Computed values

Q: What does DFT-PBEsol give for Hf3ZrGe4Si4 (space group C222, No. 21)?
A: The average distance from Hf to its 10 nearest neighbors is 2.830 Å.